{"compound": "reaction Ti(C6H6)2* → Ti(cyclo[CCHCHCHCHCH])(C6H6)* + H* on Al-terminated γ-TiAl(110)", "method": "optB88-vdW//rev-vdW-DF2", "remark": "this method puts whole depositions too far uphill", "ΔE of reaction with adsorbates at infinite separation [eV]": -1.12}
{"compound": "amorphous TiO2", "system": "reaction Ti-O + H2O → Ti-OH + H-O of one molecule with one Ti-O bond, at one 1.82 Å bond picked for a low product, with the attacked Ti bonded to 5 O, and the leaving O to 2 Ti at an angle of 146° to the bond", "method": "r²SCAN+rVV10", "remark": "a learned potential made the glass; other bonds change too; the attacked bond doesn't fully break", "change in zero-point energy from the isolated gas molecule and empty glass to the transition state [eV]": 0.04, "ZPE correction to the reaction energy (from the gas-phase molecule and pristine glass) [eV]": 0.13}
{"compound": "oxygen-doped wurtzite AlN (6.25% of the anion sites) with 2.08% compensating cation vacancies", "system": "(0001) film at -3% biaxial strain, Al47N45O3 cell, single domain", "method": "r²SCAN+rVV10", "e33 (clamped-ion) [C m⁻²]": -0.56, "ion-relaxation contribution to e33 [C m⁻²]": 1.55, "C33 at fixed internal atomic coordinates [GPa]": 528}
{"compound": "a-Ga-Zn-O (Ga:Zn = 2:1) containing an H_i defect", "system": "N = 168 atoms, sample 5", "method": "HISS + transition-state theory with r²SCAN prefactors", "remark": "a learned potential made the glass; the activation energy is too high, to judge by measurements", "Arrhenius Ea of defect diffusivity D, charge +1, 100–400 °C [eV]": 1.21, "log D0 (base 10, D0 in cm²/s) from the Arrhenius relation D = D0 exp(-Ea/kT), q = +1, 100 to 400 °C": -1.5}